Calculated properties

compound  space group  case  observed  functional  remark  result
tetragonal ordered Hg0.2Zn0.8S  I-4  -  -  Stillinger-Weber (force field)  -  elastic stiffness c44 28.10 GPa; Hill-averaged Poisson ratio 0.365; longitudinal wave speed cL in a polycrystal 4.816 km/s; isotropic aggregate VS 2.223 km/s; Debye temperature (elastic) 271.1 K
CuPbSeTe  Pmn21  -  -  LDA  -  mean atomic volume 26.2 Å³ per atom
tetragonal LaRuNAs  P4/nmm  -  -  PET-OMat-S (machine-learned potential)  -  bulk modulus 139 GPa
alpha-rhombohedral boron  -  +2.25% uniaxial strain along [11-20], other dimensions held  B (amorphous): smallest direct gap 2.08 eV (298 K, onset of direct absorption, tentative assignment, 0.37 um film, optical absorption)  optB88-vdW  -  calculated minimum direct band gap 2.254 eV
BaPdInAl  R3m  -  -  PET-OMat-S (machine-learned potential)  -  bulk modulus 44 GPa
tetragonal Ba4AsBiO  I4mm  -  -  HISS  -  mean atomic volume 35.4 Å³ per atom
As2SSe2  Immm  -  -  MACE-MPA-0 (machine-learned potential)  -  E_f -0.05 eV atom⁻¹
In5AlAs2Sb4  P3m1  -  -  r²SCAN  -  mass density 5.359 g/cm3; average distance from each atom to its closest neighbor 2.710 angstrom; lattice parameter a 4.487 angstrom; unit-cell parameter c 22.00 angstrom; average In-site bond length (4 nearest neighbors) 2.759 angstrom
Sr2CaGaN3  P4/mmm  +3.6% shear strain between [110] and [001]  -  r²SCAN  -  total energy per atom referenced to zero strain 2.430 meV per atom; tangential stress 1.177 GPa
cubic Hf2FeCu  Fm-3m  -  -  PBEsol  -  magnetic moment per atom 0.08 Bohr magnetons per atom
monoclinic LaHf2Zn3In6  C2/m  -  -  PET-MAD-S 1.6 (machine-learned potential)  -  bulk modulus 73 GPa
tetragonal CdNbAu2  P4/mmm  -  -  r²SCAN  without LO-TO splitting  maximum zone-center phonon frequency (no LO-TO splitting) 186 1/cm
monoclinic HfTi2GeO8  C2/m  -  -  TPSS  -  calculated minimum direct band gap 1.920 eV
trigonal Ta2NbSi3C6  P3m1  -  -  r²SCAN+D3(BJ)  -  DOS within ~0.4 eV of EF 0.316 states/eV per atom
Ta3TiMo2  P4/mmm  -  -  PBEsol  -  intrinsic resistivity at 300 K 23.5 micro-ohm cm
monoclinic In2Ga2PSb3  Cm  at 6 GPa  -  r²SCAN  -  mean atomic volume 26.9 Å³ per atom
trigonal VTi2SiC4  P3m1  -1.5% uniaxial strain along [11-20]  -  r²SCAN  -  DOS within ~0.2 eV of EF 0.319 states/eV per atom; total energy per atom referenced to zero strain 2.088 meV per atom; uniaxial normal stress (compression negative) -3.812 GPa
Cd3HgZn2Te6  Cm  +1% biaxial strain in the (100) plane  -  PBEsol  -  lowest optical phonon frequency at Γ (imaginary shown as negative) 25.09 1/cm
tetragonal Cu3In3SiSe8  P-4  -  -  r²SCAN+SOC  -  E_f -0.54 eV atom⁻¹
orthorhombic ZrAuInSn  Pmmm  -  -  r²SCAN  -  DOS within ~0.2 eV of EF 0.378 states/eV per atom; Fermi-surface average of vF 6.381 10⁵ m/s; directionally averaged bare plasma frequency 5.298 eV; orientationally averaged ρλ figure of merit 14.30 10⁻¹⁶ Ω m²
rhombohedral Sr2HgO3  R-3m  on the lattice of Ba2HgO3  -  r²SCAN0  -  calculated minimum direct band gap 4.308 eV
monoclinic Ba4PI4Br  C2/m  -  -  PBEsol  -  mean atomic volume 44.1 Å³ per atom
zinc telluride  -  -1% biaxial strain in the (001) plane  unstrained ZnTe (F-43m): band gap 2.26 eV (298 K)  PBEsol  -  calculated minimum direct band gap 1.250 eV
trigonal SnGe5  P3m1  -  -  r²SCAN  -  mean atomic volume 24.9 Å³ per atom
tetragonal InScB2P4  I-42m  -  -  r²SCAN  -  mass density 3.693 g/cm3; average distance from each atom to its closest neighbor 2.149 angstrom; lattice parameter a 4.784 angstrom; unit-cell parameter c 11.99 angstrom; average P-site bond length (2 nearest neighbors) 2.017 angstrom
tetragonal SrGaAlTe4  P4/nbm  -  -  r²SCAN+D3(BJ)-ATM  -  mean atomic volume 32.8 Å³ per atom
monoclinic VSeCl  C2/m  on the lattice of VSCl  -  PBEsol+DMFT  -  long-time d-shell moment in the paramagnet (maximum over sites) 0.887 μ_B; highest instantaneous on-site magnetic moment of the d electrons 1.998 μ_B; mass enhancement m*/m 2.158
trigonal BaSr2Te3  P-3m1  -  -  PBEsol  -  bulk modulus 34 GPa
rhombohedral Nb2AlN  R-3m  -  -  HSE06  -  lowest optical phonon frequency at Γ (imaginary shown as negative) 123.2 1/cm
triclinic CuAgAl2S2Se2  P1  -  -  PBEsol  -  calculated minimum direct band gap 1.250 eV
orthorhombic Mg3Hf2ZrIr3Al3  Imm2  -  -  GW (G₀W₀@HSE06)  -  calculated electronic band gap 1.59 eV
trigonal Ga6N2P3As  P3m1  -  -  PET-MAD-S 1.6 (machine-learned potential)  -  E_f -0.32 eV atom⁻¹